First-principles data

Q: What does PBEsol+DMFT give for a H_O center (site 2 of 4) in triclinic cupric selenate (P-1) (sublattice concentration 1/24)?
A: The largest lasting moment of a d shell in the paramagnet is 0.877 μB and the largest instantaneous moment of a d shell is 0.952 μB.